First-principles data

Formula  Case  Method  Remark  log10 of the uptake rate on TiSi2(001) over that on HfO2 at 150 °C  log10 of the uptake rate on TiSi2(001) over that on HfO2 at 250 °C  log10 of the uptake rate on TiSi2(001) over that on HfO2 at 350 °C
bare C54-TiSi2(001) versus amorphous HfO2 with 6.7 OH per nm²  initial uptake of tetrakis(tert-butoxo)hafnium with no inhibitor, precursor at 10 Pa  transition-state theory on optB88-vdW//r²SCAN+rVV10 (no better than guessing on published processes)  r2SCAN+rVV10 missed its lab check on sticking probabilities; first steps on ideal surfaces, not a film's selectivity; one patch of a glass that a learned potential made; the slab has a lower form; this approach missed its lab check on selectivity; uptake on TiSi2(001) may be too high  0.0  0.0  0.0